Crystal, System, Theory, Remark, E(TS) − E(adsorbed products) [eV]
bare MgO(100) slab, "etch step *OH + *OH → *O + H2O(g) (H2O forming from OH and a neighbouring OH; once the site has reacted with 2 HBr), simulation cell of 1.41 nm²", rev-vdW-DF2//r2SCAN+rVV10, not checked against measurements; a higher saddle may lie on the way; the initial surface may have a lower form; the saddle covers only a later part of the step; the saddle covers only part of the step, 0.81